First-principles data

According to PBE+D3(BJ), a sheet of monoclinic palladium zirconium tungsten sulfide (PdZrWS6) (Cm, monoclinic) (1-layer) has a computed band gap of 0.0 eV.
According to PBE, tetragonal Mo-W-Pt-Au compound MoWPt3Au3 (I4mm, tetragonal) has a computed band gap of 0.0 eV.